compound  space group  case  method  remark  result  experiment
β-trisilicon tetranitride(0001) slab  -  4.4 Å film  HSE06@PBE  -  calculated band gap 2.61 eV  bulk Si3N4 (amorphous): band gap 5.0 eV (stoichiometric)
CsGdCdTe3  Cmcm  neutral Te vacancy (3-fold site), 36-atom cell  r2SCAN meta-GGA  -  net spin moment of the cell 42 μB; largest spin moment on one atom 7.022 μB  -
cadmium germanium diphosphide chalcopyrite(110) slab  -  6.1 Å film  PET-OMat-S (machine-learned potential)  -  surface energy 0.61 J/m²  -
BaTaO$_3$  Pm$\bar{3}$m, no. 221  Ba-site Ca (Ca$_\text{Ba}$), 1 in 8  DFT (PBEsol)  doubtful: it includes the strain energy of another functional's geometry  substitution energy 0.79 eV  -